Compound & Space group & Case & Method & Result \\
\hline
B82-Zr2Al & P63/mmc & - & GGA-PBEsol & net magnetic moment 0.00 μB per atom \\
Cu2CdO4 & I41/a & temperature: 900, bands: hse06, carriers: electrons, doping: 19 & perturbation theory (r2SCAN) & electronic permittivity, as AMSET was given it 9.7 \\
ScSbSe3 & Pnma & - & HSE & calculated band gap 1.65 eV \\
Li4CuZnSi2 & I-42d & - & r²SCAN & least plasma energy over polarisations 5.31 eV; ratio of the second-greatest to the greatest of the three principal plasma energies 0.96; share of sunlight that a flat surface absorbs 43 %; transmittance of daylight through a film 10 nm thick 74 %; plasmonic quality −ε1/ε2 at 633 nm 0.00; reflectance at 633 nm 12 % \\
Sr2Ni2Cu & P-3m1 & spin-orbit: if heavy & r²SCAN & logarithmic mean energy of the phonons that couple in r2SCAN, with any correction for spin-orbit coupling 11.2 meV; product of λ and the phonons' mean square energy 34 meV² \\
Y5TaMo2O16 & P2/c & - & r²SCAN & density 5.90 g/cm³; energy above competing phases 32 meV/atom; cohesive energy 6.82 eV/atom \\
Be7SiN6 & Pmm2 & - & a fit to the RPA's screening (on r2SCAN's bands) & inverse range of the screening 1.50 Å⁻¹ \\
BiAl4Sn3P4S20Br & P1 & - & r2SCAN+rVV10 & net magnetic moment 0.00 μB per atom \\